Simulation summary

According to DFT-r2SCAN, Y2Zr4Al3N3 (C2/c) has an intraband plasma frequency of 2.48 eV, a v_F,rms of 3.35 ×10⁵ m/s, a resistivity–mean free path product (ρλ) of 30.0 ×10⁻¹⁶ Ω m², an ω_p,min of 1.71 eV, a plasma frequency along the direction where it is highest of 2.95 eV and a ρ × λ (best axis) of 22.8 ×10⁻¹⁶ Ω m².
At the DFT-r2SCAN level, Y2Zn3Ge (#25) shows an intraband plasma frequency of 4.28 eV, a v_F,rms of 5.28 ×10⁵ m/s, a resistivity–mean free path product (ρλ) of 15.1 ×10⁻¹⁶ Ω m², an ω_p,min of 3.56 eV, a plasma frequency along the direction where it is highest of 4.84 eV and a ρ × λ (best axis) of 11.2 ×10⁻¹⁶ Ω m².
According to DFT-r2SCAN, La2IrPd3Si4 (#115) has an intraband plasma frequency of 3.77 eV, a v_F,rms of 4.27 ×10⁵ m/s, a resistivity–mean free path product (ρλ) of 15.9 ×10⁻¹⁶ Ω m², an ω_p,min of 1.72 eV, a plasma frequency along the direction where it is highest of 4.45 eV and a ρ × λ (best axis) of 11.5 ×10⁻¹⁶ Ω m².
At the DFT-r2SCAN level, Co3Ni (#187) shows an intraband plasma frequency of 7.02 eV, a v_F,rms of 5.24 ×10⁵ m/s, a resistivity–mean free path product (ρλ) of 6.74 ×10⁻¹⁶ Ω m², an ω_p,min of 6.79 eV, a plasma frequency along the direction where it is highest of 7.14 eV and a ρ × λ (best axis) of 6.46 ×10⁻¹⁶ Ω m².